At the HSE level, interstitial F in amorphous InGaZnO4 (at a site where it rests at charge -1 as a fluoride ion, with F bonded to Ga at 1.93 Å, In at 2.13 Å, Fermi level at the conduction band minimum, against ½F2) (remark: a learned potential made the glass; not checked against measurements; one site in one model) shows a formation energy (charge -1) of -3.45 eV.
At the optB88-vdW//rev-vdW-DF2 level, Ru(dmpd) adsorbed on Ru(10-11) (dmpd: 2,4-dimethylpentadienyl) (remark: the same calculation in rev-vdW-DF2 missed its lab check) shows a formation energy (against Ru(s), CH4(g) and H2(g)) of 4.62 eV.
At the RPBE//rev-vdW-DF2 level, MoCpN adsorbed on Mo(110) (remark: the same calculation in rev-vdW-DF2 missed its lab check) shows a formation energy (against Mo(s), CH4(g), NH3(g) and H2(g)) of 5.44 eV.